formula	symmetry	system	functional	remark	electron affinity (EA) [eV]	observed
low cristobalite (SiO2)	-	(001) facet, 21.1 Å thick	PBEsol	-	4.24	SiO2 (phase not stated): electron affinity 0.9 eV
(11-20)-oriented trigonal InGaAlSb3 surface	#156	8.9 Å thick	PBE	-	3.92	-
(10-10)-oriented wurtzite AlP surface	#186	6.7 Å thick	PBEsol	-	4.04	-
Ga5PAs2Sb2	R3m	(11-20) surface, 6.2 Å film	PBE	-	4.71	-
(11-20)-oriented trigonal ordered InAs0.5Sb0.5 surface	#156	9.0 Å thick	HSE06	-	3.85	-
MoSeTe	-	sheet	HSE06@PBE	doubtful	3.69	-
(100)-oriented tetragonal HfO2 surface	#137	8.9 Å thick	LDA	-	2.21	HfO2 (phase not stated): electron affinity 2.7 eV
monoclinic ordered MoS1.5Se0.5	#11	2D slab, 1-layer slab	LAK	doubtful	3.85	-